DFT results

compound  system  method  remark  core-level Zr 3d5/2 binding energy (from the vacuum level of the adsorbate-free surface, calibrated to one measured line) [eV]
OH-terminated m-ZrO2(-111) (4.5 bridging OH nm⁻²)  surface Zr atom (bonded to 6 O, and to Br of the adsorbate; 1.5 Å below the adsorbate-free surface's top heavy atom; one of 2 alike) beside intact adsorbed HfBr4, surface coverage 0.75 nm⁻²  r2SCAN ΔSCF on r2SCAN+rVV10 geometries  its lab check passed, but had no case like this; its calibration, in a metal, may not carry over; a bond of the surface opens; less sure for a transition metal in a compound  186.22